DFT results

[r²SCAN] amorphous In-Ga oxide (In:Ga = 1:1), O atom (bonded to 1 In and 3 Ga; 2.66 Å from the defect) at an O vacancy holding two H (charge 0; as two H on metals; the missing O was bonded to 1 In and 2 Ga; nearest metals Ga at 1.8 Å, In at 2.1 Å, Ga at 2.9 Å, Ga at 3.0 Å and Ga at 3.3 Å) (remark: not checked against measurements; a learned potential made the glass; includes a lasting rearrangement of the glass; with the core hole its sign may differ): initial-state ΔBE(O 1s) vs. the O mean in the defect-free film = -0.06 eV, initial-state contribution to the O 1s binding energy shift, referenced to the same atom with no defect present = -0.06 eV
[r²SCAN] amorphous form of InGaZnO4, O atom (bonded to 2 Ga and 1 Zn; 3.46 Å from the defect) at an O vacancy (charge 0; the missing O was bonded to 1 Ga and 2 Zn; nearest metals Zn at 1.6 Å, Ga at 1.7 Å, Zn at 1.8 Å, Zn at 2.7 Å and Zn at 3.3 Å) (remark: not checked against measurements; a learned potential made the glass; with the core hole its sign may differ): initial-state ΔBE(O 1s) vs. the O mean in the defect-free film = 0.18 eV, initial-state contribution to the O 1s binding energy shift, referenced to the same atom with no defect present = 0.07 eV